Calculated properties

crystal	system	functional	remark	overall ESR hyperfine broadening from In, Ga and H nuclei (standard deviation σ) [mT]	standard deviation σ of the entire In, Ga and H hyperfine pattern in ESR after removing the nucleus with the largest contribution [mT]	normalized participation ratio of the spin density (~170-atom cell)
amorphous InGaZnO4 of low density (4.75 g/cm³)	O vacancy (charge +1; the missing O was bonded to 3 In and 1 Ga; nearest metals In at 2.3 Å, Ga at 2.3 Å, In at 2.4 Å, In at 2.5 Å and In at 3.6 Å)	HSE06 on r²SCAN geometries	not checked against measurements; a learned potential made the glass; this form is never the stable one in HSE06	287.9	110.0	0.052